crystal	space group	method	formation energy [eV/atom]
Ba5 F1 Ge3	I4/mcm, #140	r²SCAN	-1.25
Au2 Cu1 Zn1	P4/mmm, #123	r²SCAN	-0.14
Hf1 Sc1 Ti1	Cmcm, #63	r²SCAN	0.04
C1 Ti3 Zn1	Cmcm, #63	r²SCAN	-0.57
Be4 Pt5 Zn1	P4/mmm, #123	r²SCAN	-0.76
Br4 Hg1 In1 Rb1	C2/m, #12	r2SCAN+rVV10	-1.09
B1 Ga1 Li2 O4	I-4, #82	r²SCAN	-2.36
Ir1 Ni1 Ta2	I4/mmm, #139	r²SCAN	-0.41